[r2SCAN ΔSCF on r2SCAN+rVV10 geometries] bare Cu(111), surface Cu atom (bonded to 9 Cu, and to I of the adsorbate; level with the adsorbate-free surface's top heavy atom; one of 5 alike) beside intact adsorbed HfI4, coverage 1.14 per nm² (remark: its lab check passed, but had no case like this): Cu 2p3/2 BE (vs. EF, one-point calibration to experiment) = 932.68 eV, Cu 2p3/2 binding energy shift relative to the substrate peak = -0.12 eV, Cu 2p3/2 XPS shift due to initial-state effects, measured from the substrate's own peak = -0.27 eV, final-state term of ΔEB(Cu 2p3/2) relative to the substrate peak = 0.15 eV